Simulation summary

crystal	symmetry	method	result
InRh2Nb2Sb	No. 122	r2SCAN	E_form -0.54 eV/atom
PdRu2La6	No. 12	r2SCAN	average Bader charge of La 0.92 e; average Bader charge of Ru -1.91 e; average Bader charge of Pd -1.72 e
Ca4ZrN4	P-1	r2SCAN + spin-orbit coupling	valence-band spin splitting 0.00 meV; valence-band spin-splitting strength αv 0.00 eV Å; spin-splitting energy ΔE (CB) 0.00 meV; spin-splitting strength α in the conduction band 0.00 eV Å
NiPb2Rb3F9	No. 164	r2SCAN+U	average Bader volume per Rb atom 27.2 Å^3; average Bader volume per Pb atom 20.4 Å^3; average Bader volume per Ni atom 8.8 Å^3; average Bader volume per F atom 16.4 Å^3
AlMg3B8	No. 191	r2SCAN	cell volume per atom 9.2 Å³/atom
HfPt4Zn2In	P4/mmm	r2SCAN	Fermi-level DOS projected onto Hf 5d orbitals (per eV per Hf atom) 0.47; Fermi-level DOS projected onto Pt 5d orbitals (per eV per Pt atom) 0.15; Fermi-level DOS projected onto Zn 3d orbitals (per eV per Zn atom) 0.005; Fermi-level DOS projected onto In 5s orbitals (per eV per In atom) 0.047; Fermi-level DOS projected onto In 5p orbitals (per eV per In atom) 0.23
In2BaAs	No. 99	r2SCAN+rVV10	E_form -0.69 eV/atom
Ca2BiO2(AsO4)	Cmc21	r2SCAN shifted to the HSE06 gap + spin-orbit coupling	zero-frequency electronic refractive index 1.91; clamped-ion dielectric permittivity ε(∞) 3.64; RI at 589 nm 1.95; birefringence in the long-wavelength limit 0.102; birefringence (λ = 589 nm) 0.115; V-number 30